Calculated properties

Ca-In-Bi compound Ca5In2Bi6 (Pbam, No. 55)
functional: r2SCAN+rVV10
resistivity–mean free path product along the worst axis: 185 ×10⁻¹⁶ Ω m²

Sc-Zr-Au-Ga compound ScZrAu2Ga2 (P-6m2, No. 187)
functional: r2SCAN
mean Bader charge on scandium atoms: 1.66 e
mean Bader charge on zirconium atoms: 1.55 e
mean Bader charge on gold atoms: -1.45 e
mean Bader charge on gallium atoms: -0.16 e

Hf2Pd2AlSb (hafnium palladium aluminum antimonide) (I-42d, No. 122)
functional: r2SCAN
energy above hull (E_hull): 0.0 meV/atom
cohesion energy: 5.28 eV atom⁻¹
density ρ: 9.80 g/cc
formation energy per atom including spin-orbit coupling: -0.765 eV atom⁻¹

W-Co-Pt compound WCo2Pt (I-4m2, No. 119)
functional: r2SCAN
average atomic basin volume of tungsten from Bader analysis: 13.5 Å³
average atomic basin volume of cobalt from Bader analysis: 10.7 Å³
average atomic basin volume of platinum from Bader analysis: 17.3 Å³

Pd-Ag-Au-In compound Pd2AgAu3In3 (P-62m, No. 189)
functional: r2SCAN
abs. cross section per particle volume (small sphere in water, 400–700 nm): 24 μm²/μm³
abs. cross section per particle volume (small sphere in water, 700–1350 nm): 2.4 μm²/μm³

natrochalcite-type RbCu2H3Se2O10
functional: HSE06
calculated smallest direct band-gap energy E_g,dir: 4.24 eV

K2VO(P2O7) (P4bm, No. 100)
functional: r2SCAN+U
antiferromagnetic ordering temperature: 0.83 K
T_ord (mean field): 2.2 K
Curie–Weiss temperature: -2.8 K
magnon energy bandwidth: 1.2 meV
maximum spin wave speed c_max: 0.72 km/s

SrBi4Fe5O15 (P1)
functional: r2SCAN+U
mean Bader charge on strontium atoms: 1.64 e
mean Bader charge on bismuth atoms: 1.93 e
mean Bader charge on iron atoms: 1.87 e
mean Bader charge on oxygen atoms: -1.25 e

BaSrZn2O2Te2 (P3m1, No. 156)
functional: HSE06
calculated electronic band gap: 2.96 eV

Ca-La-Ni compound Ca3La3Ni4 (Amm2, No. 38)
functional: r2SCAN
bulk modulus B_0: 40 GPa

Fe-Ni-Pd compound Fe6Ni5Pd (Cmmm, No. 65)
functional: r2SCAN
fractional change in magnetic moment per fractional change in volume: 0.51
inverse volume compressibility: 190 GPa

La2TaMoN5 (lanthanum tantalum molybdenum nitride) (P2_1, No. 4)
functional: r2SCAN
atomic volume: 14.3 Å³ per atom

Rb4Y3InO8 (rubidium yttrium indium oxide) (R-3m, No. 166)
functional: r2SCAN
E_f: -2.63 eV atom⁻¹

Sr-Mg-Rh-Ga compound Sr2MgRh4Ga3 (P-4m2, No. 115)
functional: r2SCAN
modulus of the magnesium nuclear quadrupole coupling e²Qq/h: 2.19 MHz
frequency of the uppermost Mg NQR line: 0.658 MHz

Zn2TiON2 (Cmc21)
functional: r2SCAN
principal component of the electric field gradient at the nitrogen site: -2.33 ×10²¹ V/m²
N-site field-gradient asymmetry parameter: 0.26
modulus of the nitrogen nuclear quadrupole coupling e²Qq/h: 1.15 MHz
frequency of the uppermost N NQR line: 0.939 MHz

Zr2CoIr (Amm2)
functional: r2SCAN
magnetization M: 0.00 Bohr magnetons per atom